Calculations on the neutral In vacancy (site 1 of 3) in intermetallic Pd6CuIn5 (C2/m, monoclinic) (24-atom simulation cell) with r²SCAN yield a mean outward shift of the defect site's first shell of neighbours of 0.051 Å and a largest shift of a host atom of 0.156 Å. With r²SCAN, we obtain for the neutral F vacancy (site 2 of 2) in AgVF6 (silver vanadium fluoride) (P42/mcm, tetragonal) (32-atom simulation cell) a mean outward shift of the defect site's first shell of neighbours of 0.482 Å and a largest shift of a host atom of 0.644 Å. Calculations on the neutral Cu vacancy (5-fold site) in RuCu2O5 (ruthenium copper oxide) (C2/m, monoclinic) (32-atom simulation cell) with r²SCAN yield a mean outward shift of the defect site's first shell of neighbours of 0.119 Å and a largest shift of a host atom of 0.357 Å. With r²SCAN, we obtain for the neutral Sn vacancy (site 1 of 2) in ordered Sn0.25Si0.75 (P1, triclinic) (32-atom simulation cell) a mean outward shift of the defect site's first shell of neighbours of -0.323 Å and a largest shift of a host atom of 0.621 Å. Calculations on the neutral Al vacancy (site 1 of 2) in InGa3Al2As6 (indium gallium aluminum arsenide) (Pm, monoclinic) (48-atom simulation cell) with r²SCAN yield a mean outward shift of the defect site's first shell of neighbours of -0.172 Å and a largest shift of a host atom of 0.378 Å. Calculations on a neutral Al vacancy (site 2 of 5) in Mo2CoAl9 (P1) (36-atom cell) with r²SCAN yield a mean outward shift of the defect site's first shell of neighbours of -0.045 Å and a largest shift of a host atom of 0.177 Å. Calculations on neutral Al on the As site (site 4 of 6) in In5AlAs6 (indium aluminum arsenide) (P3m1, trigonal) (36-atom simulation cell) with r²SCAN yield a mean outward shift of the defect site's first shell of neighbours of 0.016 Å and a largest shift of a host atom of 0.076 Å. With r²SCAN, we obtain for neutral S on the Se site in ZrSnS3Se (Imm2, orthorhombic) (24-atom simulation cell) a mean outward shift of the defect site's first shell of neighbours of -0.019 Å and a largest shift of a host atom of 0.111 Å. Calculations on a neutral Se vacancy (site 3 of 7) in In2Ga6Se7S (P3m1) (48-atom cell) with r2SCAN+D3(BJ) yield a mean outward shift of the defect site's first shell of neighbours of -0.353 Å and a largest shift of a host atom of 0.353 Å. Calculations on a neutral Mg vacancy in Mg2Y3Ag (P4/mmm) (24-atom cell) with r²SCAN (remark: doubtful: the result may have an error that comes from the set-up or the analysis) yield a mean outward shift of the defect site's first shell of neighbours of -0.029 Å. Calculations on a neutral Pt-on-Cm antisite in CmPt2 (Fd-3m) (24-atom cell) with GGA-PBEsol yield a mean outward shift of the defect site's first shell of neighbours of -0.051 Å and a largest shift of a host atom of 0.302 Å. Calculations on a neutral Pb-on-Te antisite (next to 3 K, 1 Pb and 2 Zr) in K2PbZrTe4 (P2/m) (32-atom cell) with r²SCAN yield a mean outward shift of the defect site's first shell of neighbours of 0.075 Å and a largest shift of a host atom of 0.295 Å. Calculations on a neutral Ag vacancy in Ag6Al (R-3) (28-atom cell) with r²SCAN yield a mean outward shift of the defect site's first shell of neighbours of -0.041 Å and a largest shift of a host atom of 0.146 Å. With r²SCAN, we obtain for the neutral Ti vacancy (site 1 of 3) in intermetallic Ti5ZnAl4 (P4/mmm, tetragonal) (40-atom simulation cell) a mean outward shift of the defect site's first shell of neighbours of -0.027 Å and a largest shift of a host atom of 0.099 Å. Calculations on the neutral Ru vacancy (8-fold site) in intermetallic Nb2Ru3Al (P4/mmm, tetragonal) (24-atom simulation cell) with r²SCAN yield a mean outward shift of the defect site's first shell of neighbours of -0.061 Å and a largest shift of a host atom of 0.095 Å. With r²SCAN, we obtain for neutral Cd on the Hg site in Cd2HgSeTe2 (Cm, monoclinic) (36-atom simulation cell) a mean outward shift of the defect site's first shell of neighbours of -0.012 Å and a largest shift of a host atom of 0.022 Å. Calculations on neutral Mg on the Mn site in Mg3MnN3 (magnesium manganese nitride) (P3, trigonal) (42-atom simulation cell) with GGA-PBEsol yield a mean outward shift of the defect site's first shell of neighbours of 0.229 Å and a largest shift of a host atom of 0.229 Å. With r²SCAN, we obtain for the neutral Zn vacancy in Mg2ZnO3 (magnesium zinc oxide) (Ama2, orthorhombic) (24-atom simulation cell) a mean outward shift of the defect site's first shell of neighbours of 0.232 Å and a largest shift of a host atom of 0.269 Å. With r²SCAN, we obtain for the neutral Bi vacancy in In3BiTe4 (indium bismuth telluride) (I4/mmm, tetragonal) (32-atom simulation cell) a mean outward shift of the defect site's first shell of neighbours of 0.020 Å and a largest shift of a host atom of 0.091 Å. With r²SCAN, we obtain for a neutral N vacancy in La2YGaN (P4/mmm) (30-atom cell) a mean outward shift of the defect site's first shell of neighbours of 0.048 Å and a largest shift of a host atom of 0.104 Å. Calculations on the neutral In vacancy (site 1 of 3) in intermetallic PtIn6 (P4/mmm, tetragonal) (28-atom simulation cell) with r²SCAN yield a mean outward shift of the defect site's first shell of neighbours of -0.080 Å and a largest shift of a host atom of 0.186 Å. With r²SCAN, we obtain for the neutral Ta vacancy in AgTaO3 (silver tantalum oxide) (R-3c, rhombohedral) (40-atom simulation cell) a mean outward shift of the defect site's first shell of neighbours of 0.173 Å and a largest shift of a host atom of 1.007 Å. With r²SCAN, we obtain for the neutral Pt vacancy (site 1 of 4) in Ca2Pt7GaP3 (calcium platinum gallium phosphide) (I-4m2, tetragonal) (26-atom simulation cell) a mean outward shift of the defect site's first shell of neighbours of -0.025 Å and a largest shift of a host atom of 0.088 Å. Calculations on the neutral Zn vacancy (site 2 of 2) in intermetallic Pd5AgZn4 (P4/mmm, tetragonal) (40-atom simulation cell) with r²SCAN yield a mean outward shift of the defect site's first shell of neighbours of -0.044 Å and a largest shift of a host atom of 0.094 Å.